DFT results

When the (100) face of sodium gallium iodide Na3GaI4 [I4/mmm] (6.4 Å film) is calculated with HSE06 hybrid DFT, the EA is 1.98 eV.

We ran DFT (PBEsol) on a Ga_{Al} center in YAP (yttrium orthoaluminate) (1 in 8) and found that its calculated largest energy gap near the Fermi level is 5.687 eV and its calculated HOMO-LUMO gap is 5.687 eV.